DFT results

At the rev-vdW-DF2 level, BF3/TiN(100), clean surface (coverage 0.86 per nm², intact) (remark: the same calculation in r2SCAN+rVV10 missed its lab check) shows an adsorption energy, defined as E(adsorbate/surface) − E(surface) − E(free adsorbate) of -1.64 eV.